Calculated properties

Crystal; Case; Theory; Result
transition state for conversion of SiHCl2I and HI into SiCl2I2 and H2 by homogeneous vapor-phase protonolysis; via the spin-singlet route; ωB97X-D3(BJ); "absolute value of the imaginary frequency 874 cm^-1; length of the extra silicon-hydrogen bond connecting the two reaction partners 1.80 Å; Mayer bond order for the additional inter-reactant Si-H bond 0.23; net Hirshfeld charge on the first reactant moiety 0.14 e"
the transition state of the gas-phase ligand exchange MoH2Cp2 + TiCl4 → MoHCp2Cl + TiHCl3; singlet path; ωB97X-D3(BJ); "absolute value of the imaginary frequency 269 cm^-1; length of the extra molybdenum-titanium bond connecting the two reaction partners 3.54 Å; Mayer bond order for the additional inter-reactant Mo-Ti bond 0.21; net Hirshfeld charge on the first reactant moiety 0.55 e"
gas-phase ligand-exchange TS for TiHF3 + SiH4 → TiH2F2 + SiH3F; via the spin-singlet route; ωB97X-D3(BJ); "absolute value of the imaginary frequency 311 cm^-1; length of the extra titanium-silicon bond connecting the two reaction partners 2.91 Å; Mayer bond order for the additional inter-reactant Ti-Si bond 0.25; net Hirshfeld charge on the first reactant moiety -0.05 e"
transition state of the gas-phase ligand exchange Ru(acac)2(CO)2 + SiH2I2 → Ru(acac)I(CO)2 + SiH2IOC(CH3)(CHC(CH3)(O)); "singlet path; acac: acetylacetonate"; ωB97X-V; "absolute value of the imaginary frequency 63 cm^-1; net Hirshfeld charge on the first reactant moiety 0.46 e"
transition state for conversion of GeH3OCH3 and CH3OH into GeH2(OCH3)2 and H2 by homogeneous vapor-phase protonolysis; via the spin-singlet route; ωB97X-D3(BJ); "absolute value of the imaginary frequency 1238 cm^-1; length of the extra germanium-hydrogen bond connecting the two reaction partners 2.01 Å; Mayer bond order for the additional inter-reactant Ge-H bond 0.14; net Hirshfeld charge on the first reactant moiety -0.06 e"
gas-phase ligand-exchange TS for MoF6 + GeH4 → MoHF5 + GeH3F; via the spin-singlet route; ωB97X-D3(BJ); "absolute value of the imaginary frequency 301 cm^-1; length of the extra molybdenum-germanium bond connecting the two reaction partners 3.09 Å; Mayer bond order for the additional inter-reactant Mo-Ge bond 0.21; net Hirshfeld charge on the first reactant moiety -0.21 e"
transition state of the gas-phase abstraction Ru(acac)3 + OH → Ru(CH3C(O)CHC(CH2)O)(acac)2 + H2O; "triplet path; acac: acetylacetonate"; ωB97X-D3(BJ); "absolute value of the imaginary frequency 1274 cm^-1; net Hirshfeld charge on the first reactant moiety 0.12 e; summed atomic spin populations Σρ_spin of the reactant 1 fragment 1.37"
the first transition state in the aqueous cleavage of the Zn-O bond of Zn(OH)(H2O)2-OSn(OH)3 (a cluster model of an oxide of In, Ga, Zn or Sn, such as IGZO or ITO) by HCl; "3 further explicit waters, etchant at 1 mol/L, its parts already together, a path on which the metal first binds the new group; at this point: Zn-Cl forms"; B3LYP-D4/C-PCM; "absolute value of the imaginary frequency 79 cm^-1; ∠(incoming group···central atom–leaving group) 90 deg"